We ran r2SCAN+rVV10 with HSE06 band edges on In on the Bi site (In_Bi) in orthorhombic InBiS3 in #62 (remark: further charges may be stable) and found that its ZPL of the conduction-band-to-defect transition (initial charge state +2) is 1.98 eV, its relaxation energy for electron capture in charge state +2 is 2.11 eV, its mean phonon energy ħω for electron capture at q = +2 is 13 meV, its lower limit on the Huang–Rhys factor for electron capture by a center of charge +2 is 158.4 and its classical barrier for electron capture by multiphonon emission at a center of charge +2 is 0.00 eV.
We ran r2SCAN+rVV10 on monoclinic ScYTe3(10-1) surface in #11 (Te termination above Te and Sc) and found that its specific surface energy is 0.3 J m-2.
We ran r2SCAN+rVV10 with HSE06 band edges on a Zr atom occupying an Y lattice site (Zr_Y) in cubic Bi4Au3Y3 in #220 (in the growth environment that most promotes this defect) and found that its energy of formation for net charge +1 with the electron chemical potential at the VBM is 0.51 eV and its energy of formation for net charge 0 with the electron chemical potential at the VBM is 1.25 eV.
When the (0001) surface of Sc4Pd2CuGa in R-3m (ending in half a plane of Cu over Sc) is calculated with r²SCAN, the shift of the outer Cu atoms toward the vacuum, relative to the slab midplane is -0.43 angstrom.
We ran r2SCAN with HSE06 band edges on a Cr atom occupying a Hf lattice site (Cr_Hf) in triclinic ordered Hf0.75Ti0.25O2 in #2 (2i Wyckoff site with reduced coordinates (0.22, 0.79, 0.77)) and found that its (+1/+2) defect level above the top of the valence band is 1.07 eV, its (+1/+2) defect level below the bottom of the conduction band is 3.52 eV, its (0/+1) defect level above the top of the valence band is 1.47 eV, its (0/+1) defect level below the bottom of the conduction band is 3.12 eV, its (-1/0) defect level above the top of the valence band is 2.00 eV and its (-1/0) defect level below the bottom of the conduction band is 2.58 eV.
We ran r²SCAN on the (010) facet of open-framework Si (Si24) in #63 (Si termination above Si, from the bulk band edges) and found that its ionisation energy is 4.7 eV. Experimentally, Si (Fd-3m) has an ionisation energy of 5.2 eV.
When a missing F atom (v_F) in tetragonal BiMgBaF in #129 (in the growth environment that most promotes this defect) is calculated with r2SCAN+rVV10 with HSE06 band edges, the defect formation energy with E_F halfway between the VBM and CBM is 0.34 eV.
We ran HSE06 on monoclinic CoB2O4(100) surface in #15 (B termination above 2 O, from the bulk band edges) and found that its ionisation energy is 7.0 eV.
When O vacancy in In3GaO6 in Ia-3 is calculated with r2SCAN with HSE06 band edges (remark: further charges may be stable), the E_ZPL (hole capture, initial charge +1) is 2.43 eV, the lattice relaxation energy for hole capture by the +1 charge state is 0.75 eV, the average phonon energy for hole capture in charge state +1 is 42 meV, the lower-bound Huang-Rhys factor for capture of a hole by the defect with charge +1 is 17.8, the classical barrier height E_b for nonradiative h⁺ capture at q = +1 is 0.93 eV and the luminescence peak if a centre of charge +1 captures a hole radiatively is 1.67 eV.
We ran r2SCAN+rVV10 on beta-GeSe2(011) surface (2 Se termination above Se, Se, Ge and 2 Ge, from the bulk band edges) and found that its ionisation energy is 6.0 eV.
When tetragonal ordered GaSb0.75As0.25(101) surface in #121 (a half-occupied layer of Sb termination above Ga) is calculated with r2SCAN+rVV10, the shift of the outer Sb atoms toward the vacuum, relative to the slab midplane is -0.13 angstrom.
When Al vacancy in GaAl7O12 in R-3 (site 18f at 0.0 0.5 0.15, in the growth that favours it most) is calculated with r2SCAN with HSE06 band edges, the energy of formation for net charge +1 with the electron chemical potential at the VBM is 5.16 eV, the energy of formation for net charge -2 with the electron chemical potential at the VBM is 9.48 eV and the energy of formation for net charge -3 with the electron chemical potential at the VBM is 12.82 eV.
When the (001) surface of Mg2Cd2TeSe3 in C2 (ending in half a plane of Te over Cd) is calculated with r2SCAN+rVV10, the energy of filled surface states above the top of the valence band is 1.35 eV and the mean tensile surface stress (τ_11 + τ_22)/2 is 0.3 N/m.
When a Sn atom occupying an In lattice site (Sn_In) in tetragonal InMg2CuS4 in #121 is calculated with HSE06, the (0/+1) defect level above the top of the valence band is 1.75 eV, the (0/+1) defect level below the bottom of the conduction band is 0.66 eV, the (-1/0) defect level above the top of the valence band is 2.03 eV and the (-1/0) defect level below the bottom of the conduction band is 0.37 eV.
When Se on the Si site (Se_Si) in monoclinic Ag2SiSe3 in #14 (in the growth environment that most promotes this defect) is calculated with r2SCAN with HSE06 band edges (remark: further charges may be stable), the energy of formation for net charge 0 with the electron chemical potential at the VBM is 1.16 eV, the energy of formation for net charge -1 with the electron chemical potential at the VBM is 2.15 eV and the energy of formation for net charge -2 with the electron chemical potential at the VBM is 3.24 eV.
We ran r²SCAN on huntite-type YGa3B4O12(11-23) surface (a half-occupied layer of O termination above a half-occupied layer of Ga, B, 2 O, a half-occupied layer of O, O, a half-occupied layer of B, Ga, 2 O, 2 O, B (out of BO) and 2 Ga, from the bulk band edges) and found that its ionisation energy is 7.8 eV.